We ran HSE06 on r2SCAN geometries on an In atom (bonded to 5 O; 3.19 Å from the defect) at an O vacancy (charge +2; the missing O was bonded to 2 In and 1 Ga; nearest metals In at 2.3 Å, In at 2.5 Å, Ga at 3.0 Å, In at 3.2 Å and Ga at 3.4 Å) in amorphous InGaZnO4 (remark: such values missed their lab check, which had only other elements; a learned potential made the glass) and found that its quadrupole coupling C_Q of ¹¹⁵In is -240 MHz.
When the etch step (*Si)(*SiH)2SiH + NH3(g) → (*Si)(*SiH)SiH(NH2) + *SiH2 (NH3 breaking the Si-Si chain bond) on Si(110), with one H on each top Si atom (1.25 nm² cell) is calculated with RPBE//r2SCAN+rVV10 (remark: r2SCAN+rVV10 missed its lab check on barriers), the activation barrier (from the adsorbed state) is 2.14 eV, the transition-state energy (relative to the separated reactants) is 2.21 eV, the reverse barrier is 0.99 eV and the overall barrier (largest rise from any state to a later one) is 2.21 eV.
We ran r2SCAN on half-Heusler MgAuSn (F4̄3m) (remark: not checked against measurements) and found that its share of the Fermi surface area (open sheets) is 94 % and its share of the Fermi surface area (closed hole pockets) is 6 %.
When an O atom (bonded to 3 Zn; to 4 Zn without the defect; 3.09 Å from the defect) at an O vacancy (charge +2; the missing O was bonded to 4 Zn; nearest metals Zn at 2.4 Å, Zn at 2.5 Å, Zn at 2.6 Å, Zn at 2.6 Å and Zn at 3.3 Å) in non-crystalline In-Zn oxide of metal composition In:Zn = 1:3 is calculated with LAK on r2SCAN geometries (remark: such values missed their lab check; a learned potential made the glass; includes a lasting rearrangement of the glass), the quadrupole coupling C_Q of ¹⁷O is 1.79 MHz.
When a C atom (bonded to O and Co, and to Ti of the surface) of intact adsorbed CoCp(CO)2 on clean TiN(100) (coverage 0.86 per nm²) is calculated with RPBE ΔSCF on r2SCAN+rVV10 geometries (remark: its lab check passed, but had no case like this; partly dissociated, with a bond stretched by over 18%), the core-level C 1s binding energy (from the Fermi level, calibrated to one measured line) is 285.79 eV.
When benzoic acid adsorbed on amorphous HfO₂ surface with an OH density of 6.7 nm⁻² (1.19 nm² cell) is calculated with r2SCAN+rVV10 (remark: one patch of a glass that a learned potential made), the change in the cell's dipole moment on adsorption (positive if its positive end points outward) is 0.17 e Å, the zero-point correction to the adsorption energy is 0.02 eV and the harmonic entropy of adsorption (250 °C, 1 bar) is -201 J/(mol K).
We ran ωB97M-V//r2SCAN+rVV10 on SiCl₄/hydroxylated m-ZrO₂(001), bridging OH density 7.5 nm⁻² (coverage 0.93 per nm², intact) (remark: not checked against measurements) and found that its adsorption energy (negative if bound) is -1.79 eV.
When an N atom (bonded to 2 H and C, and to Ru of the surface) of intact adsorbed BuNH2 on bare Ru(0001) slab (coverage 0.99 per nm²) is calculated with r2SCAN on r2SCAN+rVV10 geometries, the Bader charge of N (ground state) is -1.17 e, the Bader charge of N (with the core hole, counting its charge) is -1.28 e and the adsorbate's gain of Bader electrons with the core hole (which overstates the charge transfer) is 0.50.
When the gas-phase dissociative ionization e⁻ + AlMe(NMe3) → Al(NMe3)⁺ + CH3 + 2 e⁻ is calculated with ωB97M-V//ωB97X-D3(BJ) (remark: not checked against measurements), the thermochemical threshold energy at 0 K is 7.47 eV.
When Br on the Se site (Br_Se) in 2H-molybdenum diselenide (P6₃/mmc) is calculated with r2SCAN+rVV10 with HSE06 band edges (remark: such peaks were too low in GaN; this method missed its lab check on levels), the emission peak if radiative (hole capture at charge 0) is 0.95 eV.
We ran B2GP-PLYP-D3(BJ)//ωB97X-D3(BJ) on gaseous Ta(OEt)2⁺ (singlet, cation of: diethoxotantalum) (remark: a ground state's spin is unsure) and found that its electronic energy of the triplet relative to the singlet is 0.02 eV.
When an O atom (bonded to 3 In and 1 Zn; 3.10 Å from the defect) at interstitial H (charge -1; as H on metal; nearest metals In at 1.8 Å, Ga at 2.4 Å, In at 2.6 Å, In at 3.2 Å and Zn at 3.4 Å) in amorphous In-Ga-Zn oxide (In:Ga:Zn = 2:1:1) is calculated with HSE06 on r2SCAN geometries (remark: such values missed their lab check; a learned potential made the glass; usually not the lowest form at this charge; includes a lasting rearrangement of the glass), the quadrupole coupling C_Q of ¹⁷O is 3.02 MHz.
We ran HSE06 on r2SCAN geometries on a Ga atom (bonded to 5 O; 2.94 Å from the defect) at an O vacancy holding one H (charge -1; as H on metal; the missing O was bonded to 3 Ga; nearest metals Ga at 1.3 Å, Ga at 1.6 Å, Ga at 2.6 Å, Ga at 3.5 Å and Ga at 3.5 Å) in Ga₂O₃ with an amorphous structure (remark: such values missed their lab check; a learned potential made the glass; metals trap two of the electrons, and in HSE06 such forms are almost never as stable as charge +1) and found that its quadrupole coupling C_Q of ⁷¹Ga is -13.1 MHz.
When Niᵢ migration in tungsten carbide (P6̄m2) is calculated with HSE06 on r2SCAN geometries (remark: not checked against measurements; a hybrid on so coarse a k-mesh is unreliable in a metal), the migration barrier (within the (001) plane) is 4.06 eV.
We ran HSE06 on r2SCAN geometries on a Ga atom (bonded to 4 O; 2.60 Å from the defect) at interstitial H (charge +1; as a hydroxyl; nearest metals Ga at 2.4 Å, Ga at 2.5 Å, Ga at 2.6 Å, Ga at 2.6 Å and In at 2.7 Å) in amorphous multicomponent oxide with In, Ga and Zn cations in a mole ratio of 1:4:1 (remark: such values missed their lab check; a learned potential made the glass) and found that its quadrupole coupling C_Q of ⁷¹Ga is 19.9 MHz.
We ran ωB97M-V on the gas-phase reaction Si2H6 → SiH4 + SiH2 and found that its magnitude of the transition state's imaginary frequency is 321 cm-1, its Si-H distance in the transition state (breaking bond) is 1.654 Å, its Si-Si distance in the transition state (breaking bond) is 2.414 Å and its Si-H distance in the transition state (forming bond) is 1.708 Å.